Computed values

Compound & Symmetry & System & Method & Remark & Result & lab value \\
\hline
Ba2CrS6V & P-3m1 & - & DFT-PBE & doubtful: it includes the strain energy of another functional's geometry & formation energy -1.28 eV/atom & - \\
lanthanum yttriate & P3m1 & - & DFT-PBEsol & - & static dielectric constant 21.7 & LaYO3 (Pnma): static permittivity = 29 (film, La2O3 and Y2O3 combined 1:1) \\
Hf2ZrS6 & - & sheet & rev-vdW-DF2 & - & theoretical band gap 1.17 eV & - \\
ReS3TeV & P3m1 & - & PBE+D3(BJ) & - & density of states within about 0.2 eV of the Fermi level 0.717 states/eV per atom; spin polarisation near the Fermi level -28.10 %; largest spin moment on one atom 0.585 μB & - \\
TlSe-type InGaSe2 & I4/mcm & -1.5% biaxial strain in the (100) plane & DFT (r2SCAN) & - & energy relative to the unstrained cell 2.819 meV/atom; mean in-plane stress, positive in tension -1.117 GPa & - \\
GaAlAsSb & R3m & - & DFT-PBE & doubtful: the gap is so narrow that the bands may be inverted & hole mass (harmonic mean over directions) 0.082 m_e & - \\
GeO4Sn & Cmmm & uniaxially strained by -1.5% along [010] & rigid-ion Morse (force field) & - & energy relative to the unstrained cell 3.695 meV/atom; uniaxial stress, positive in tension -7.487 GPa & - \\
MoSi4Ti2W & Pm & (001) in-plane biaxial strain of +3% & RPBE & - & theoretical band gap 0.00 eV & - \\